Compound; System; Method; Remark; Result
monoclinic Ga2O3; silicon-vacancy pair (Si_Ga–V_Ga), charge -1, spin 1/2, on the Ga site with 4 O at a mean 1.84 Å and the Ga site with 4 O at a mean 1.84 Å, about Cs symmetry, nucleus: O with 3 Ga at 1.84 to 1.95 Å, 2.47 Å from the atom with the most spin; HSE06; this charge is never the stable one; "principal ¹⁷O hyperfine value (smallest in size) -1.96 MHz; principal ¹⁷O hyperfine value (middle in size) -2.04 MHz; principal ¹⁷O hyperfine value (largest in size) -26.9 MHz; core-polarization part of the isotropic ¹⁷O hyperfine coupling 6.44 MHz"
low-density amorphous InGaZnO4 (4.75 g/cm³); In atom (bonded to 5 O at 2.10 to 2.26 Å), quenched sample no. 1, free of defects; HSE06 on r²SCAN geometries; "such values missed their lab check, which had only other elements; a learned potential made the glass"; quadrupole coupling C_Q of ¹¹⁵In 260 MHz